First-principles data

- clean (110) surface of tungsten, C atom (in CO; bonded to O, and to 4 W of the surface) of reacted CO2 (split into CO (on W) and O (on W)), 0.88 nm⁻² coverage: r2SCAN ΔSCF on r2SCAN+rVV10 geometries (remark: not checked against measurements; other products may be lower) core-level C 1s binding-energy shift (relative to C bonded to 2 O in gaseous CO2, after adding the adsorbate-free surface's work function) -8.01 eV, initial-state part of the C 1s shift (relative to C bonded to 2 O in gaseous CO2, after adding the adsorbate-free surface's work function) -2.01 eV, final-state (screening) part of the C 1s shift (relative to C bonded to 2 O in gaseous CO2, after adding the adsorbate-free surface's work function) -6.00 eV
- short-circuited W(110)/Hf<sub>0.5</sub>Zr<sub>0.5</sub>O<sub>2</sub>(001)/W(110) capacitor with a polar Pca2_1 film, 8 cation planes thick, ordered alloy, bcc W strained to fit the film, abrupt single-domain model, polarization counted from cubic fluorite, with Al in place of all the outermost cations and 1/2 O removed for each outermost cation at its top interface, at the bottom electrode: LDA on r2SCAN+rVV10 geometries (remark: the same calculation in r2SCAN+rVV10 missed its lab check; includes any change in the interface's bonding) change in the electron barrier on polarization switching (pointing away from the electrode minus toward it) -0.33 eV
- low quartz (SiO<sub>2</sub>), N<sub>O</sub> center, charge 0, spin 1/2, about C1 symmetry, nucleus: O with 2 Si at 1.61 Å, 2.66 Å from the atom with the most spin: HSE06 principal ¹⁷O hyperfine value (smallest in size) -7.16 MHz, principal ¹⁷O hyperfine value (middle in size) -7.37 MHz, principal ¹⁷O hyperfine value (largest in size) -21.5 MHz, core-polarization part of the isotropic ¹⁷O hyperfine coupling 3.48 MHz
- gas-phase dissociative ionization e⁻ + Hf(iPr)Cl3 → Hf(iPr)Cl2⁺ (rearranged) + Cl + 2 e⁻: PBE0-D3(BJ)//ωB97X-D3(BJ) (remark: not checked against measurements) thermochemical threshold energy at 0 K 11.95 eV
- F_O in low-density a-InGaZnO<sub>4</sub> (5.53 g/cm³), parent site O, CN = 4: Ga 1.90 Å, In 2.25 Å, In 2.25 Å, In 2.32 Å, Fermi level: CBM, references: ½F<sub>2</sub>, ½O<sub>2</sub>: HISS (remark: a learned potential made the glass; not checked against measurements; one site in one model; includes a lasting rearrangement of the glass; a lower form of another sort isn't counted) formation energy (charge -1) 0.40 eV
- Si(110), with one H on each top Si atom, reaction Si-H* + HfCl4 → Si-HfCl3* + HCl (ligand exchange on a hydrogen-ended surface), 1.25 nm² supercell: HSE06-D3(BJ)//r2SCAN+rVV10 (remark: not checked against measurements) activation barrier (from the adsorbed state) 1.98 eV, transition-state energy (relative to the separated reactants) 1.45 eV, reverse barrier (from the adsorbed products) 0.37 eV, overall barrier (largest rise from any state to a later one, desorption included) 1.98 eV
- one Al atom replacing one Si atom 0.5 Å under the Si-terminated (112) face of WSi<sub>2</sub> in its tetragonal form: RPBE on rescaled rev-vdW-DF2 geometries (remark: the same calculation in rev-vdW-DF2 missed its lab check on pure metals) substitution energy (Al taken from solid Al, Si returned to solid Si) 0.01 eV, segregation energy (from the like site 4.4 Å deep, negative if this site is favored) -0.18 eV
- 4H-SiC [P63mc], Mg on Si's site, 4H polytype, quasi-cubic (k) Si site, charge -2, no free-carrier scattering, 1e20 defects/cm³: PBEsol (partly with r2SCAN force constants) + T-matrix and Boltzmann transport (remark: the same calculation in r2SCAN missed its lab check on dopants that give free carriers) mean phonon-defect scattering rate from the mass change alone (2 THz) 0.0015 ns⁻¹, mean phonon-defect scattering rate from the mass change alone (3 THz) 0.0078 ns⁻¹, mean phonon-defect scattering rate from the mass change alone (4 THz) 0.026 ns⁻¹, mean phonon-defect scattering rate from the mass change alone (6 THz) 0.16 ns⁻¹, mean phonon-defect scattering rate from the mass change alone (8 THz) 1.0 ns⁻¹, mean phonon-defect scattering rate from the mass change alone (12 THz) 4.0 ns⁻¹
- [Mo(NH<sub>3</sub>)(OH)(H<sub>2</sub>O)<sub>4</sub>]²⁺ dissolved in water, octahedral, S = 3/2: ωB97M-V/SMD//B3LYP-D4 with no outer waters HOMO energy -8.352 eV, LUMO energy (may be a diffuse state) 0.346 eV, continuum solvation energy -936.1 kJ/mol, dipole moment (about the center of mass) 7.11 D
- one added water molecule (whole or as two hydroxyls) in amorphous Ga-Zn oxide (Ga:Zn = 2:1), at a site beside a void where it rests at charge 0 as two hydroxyls, with O bonded to Zn at 1.99 Å, Zn at 2.00 Å, Zn at 2.18 Å, and O bonded to Zn at 2.01 Å, Zn at 2.04 Å, Ga at 2.12 Å: DD-PBE0 (remark: a learned potential made the glass; not checked against measurements, and a related check on crystals missed; one site in one model) energy as two hydroxyls less that as the whole molecule -1.09 eV
- a-CaMgSi<sub>2</sub>O<sub>6</sub>, reaction Si-O + H2O → Si-OH + H-O of one molecule with one Si-O bond, reaction at Si in 4-fold O coordination, cleaving a representative 1.62 Å bond to O that is linked to 1 Si and 2 Ca at 94° and 108° to the cleaved bond: PBE0-D3(BJ) on r2SCAN+rVV10 geometries (remark: a learned potential made the glass; the highest of 2 saddles; a higher saddle may lie on the way) calculated gap of the cell at Γ (at the transition state) 6.23 eV
- zinc-blende GeSi, Nb<sub>Ge</sub> center, ordered approximant, q = -1 defect with 2 unpaired e⁻, 1E20 defects/cc, free-carrier scattering not included: HSE06 (partly with r2SCAN force constants) + T-matrix and Boltzmann transport (remark: the same calculation in r2SCAN missed its lab check on dopants that give free carriers; leaves out scattering by the defect's spin or reorientation; from a small supercell, whose images affect the defect strongly; the real, disordered material conducts heat much less well) mean phonon-defect scattering rate from the force-constant change alone (0.5 THz) 0.036 ns⁻¹, mean phonon-defect scattering rate from the force-constant change alone (1 THz) 0.61 ns⁻¹, mean phonon-defect scattering rate from the force-constant change alone (1.5 THz) 3.7 ns⁻¹, mean phonon-defect scattering rate from the force-constant change alone (2 THz) 19 ns⁻¹, mean phonon-defect scattering rate from the force-constant change alone (3 THz) 140 ns⁻¹, mean phonon-defect scattering rate from the force-constant change alone (4 THz) 71 ns⁻¹
- amorphous Ga<sub>2</sub>O<sub>3</sub>, O atom (bonded to 4 Ga; 2.66 Å from the defect) at an O vacancy holding two H (charge 0; as two H on metals; the missing O was bonded to 3 Ga; nearest metals Ga at 1.7 Å, Ga at 1.9 Å, Ga at 2.1 Å, Ga at 2.9 Å and Ga at 3.2 Å): HSE06 on r2SCAN geometries (remark: such values missed their lab check; a learned potential made the glass) quadrupole coupling C_Q of ¹⁷O 3.38 MHz
- Mo(110) surface with a 1/2 ML (2×1) oxygen overlayer in threefold sites, F atom (bonded to 3 Mo of the surface; one of 2 alike) of reacted MoF6 (split into F4Mo (on Mo and O) and 2 × F (on Mo)), 0.89 nm⁻² coverage: r2SCAN+rVV10 (remark: other products may be lower) shortest bond length F-Mo (to the surface) 2.10 Å, longest bond length F-Mo (to the surface) 2.29 Å, height above the adsorbate-free surface's top heavy atom 0.2 Å
- the gas-phase ligand exchange InF3 + Zn(C2H5)2 → In(C2H5)F2 + Zn(C2H5)F: PW6B95-D3(BJ)//ωB97X-D3(BJ) (remark: not checked against measurements) reaction enthalpy at 298 K -88.8 kJ/mol
- a-HfO<sub>2</sub> on monolayer MoS<sub>2</sub>, O atom (bonded to 1 O at 1.44 Å and 1 Hf at 2.02 Å with an angle of 107°; 0.0 Å from the defect's centre; 2.4 Å into the amorphous HfO2 from the interface) at an O dangling bond (backed by one Hf) (charge +1; 2.4 Å into the amorphous HfO2 from the interface) in a stack: HSE06 ΔSCF on HSE06+D3(BJ) geometries (remark: atoms' shifts narrowly missed their lab check; one small model of the interface; atoms move off their sites) core-level O 1s binding-energy shift (relative to the same atom without the defect) 1.75 eV